Computed values

## Pb2HfTiO6 [Pmm2], +1.6% biaxial strain in the (001) plane
MS2 results
remark: doubtful
harmonic mean of the directional hole effective masses: 0.560 m₀

## W4S3Se5 [Pm], +1.2% shear strain between [010] and [001]
DFT (LDA) results
harmonic mean of the directional hole effective masses: 0.777 m₀
strain energy E<sub>s</sub>: 0.176 meV/atom
shearing stress: 0.252 GPa